monoclinic BiSbF8 (P2_1/m); r²SCAN+D4; computed Eg: 4.31 eV
orthorhombic Ir2Fe3Ta5Sb5 (Imm2); PBE; computed Eg: 0.00 eV
tetragonal Li2MgSiO4 (lithium magnesium orthosilicate) (I-4); derived from r²SCAN and from AFQMC on cohesion (with the RPA's size correction); cohesive energy density (CED) by auxiliary-field QMC: 0.530 eV/Å³
GaF3·2H2O (C2/m); r²SCAN+rVV10; magnetic moment: 0.00 μB per atom
cubic V2NdBaO6 (Fm-3m); PBE; elastic shear modulus: 92 GPa; modulus of elasticity in tension: 234 GPa
monoclinic Rb2Ti2O5 (rubidium dititanate) (C2/c); r²SCAN+U; volumetric mass density: 4.09 g/cm³; decomposition energy ΔEd (compound minus competing phases): 84 meV atom⁻¹
trigonal Fe2NaF6 (P312); r²SCAN+U; volumetric mass density: 3.52 g/cm³; decomposition energy ΔEd (compound minus competing phases): 23 meV atom⁻¹
rhombohedral ScRbO2 (R-3m); HSE06; computed lowest direct bandgap: 5.32 eV; volumetric mass density: 4.61 g/cm³